Computed values

Task: estimate the HISS result for the (311) surface of L12 Pt3In (Pm-3m) (7.2 Å film).
Answer: work function 5.0 eV

Task: estimate the r²SCAN result for a Mo-for-Te substitution (site 2 of 5) in Ga<sub>7</sub>Te<sub>10</sub> (R32, No. 155) (sublattice concentration 1/20).
Answer: lattice constant a 14.38 Å, lattice constant c 18.02 Å, mean distance from the doped site to its 2 nearest neighbours 2.666 Å and change in volume per atom -2.445 %

Task: estimate the r²SCAN result for neutral antisite Nb on the W sublattice (next to 4 Nb and 4 W) in NbW<sub>3</sub> (Fm-3m, No. 225) (32-atom simulation cell).
Answer: mean outward shift of the defect site's first shell of neighbours 0.016 Å and largest shift of a host atom 0.019 Å

Task: estimate the HSE result for a ZnAlAsS(11-20) slab (R3m, No. 160) (7.8 Å thick film).
Answer: electron affinity 3.4 eV

Task: estimate the r²SCAN result for Ca3MnN3 (Cmcm).
Answer: largest spin moment on one atom 1.664 μB

Q: What does GGA-PBEsol give for a VHfTaO<sub>6</sub>(100) slab (P4<sub>2</sub>nm, No. 102) (4.7 Å thick film)?
A: The largest spin moment on one atom is 1.386 μB.

Task: estimate the HSE result for a VCr<sub>3</sub>(001) slab (Cmcm, No. 63) (6.0 Å thick film).
Answer: density of states within about 0.2 eV of the Fermi level 0.840 states/eV per atom

Task: estimate the LDA result for L12 Fe<sub>3</sub>Pt.
Answer: net moment 2.0 μB/atom
Experiment gives Fe3Pt (Pm-3m) a saturation moment per atom of 2.2 μB (Cu3Au (L1_2) type, ordered, extrapolated to 0 K, magnetization).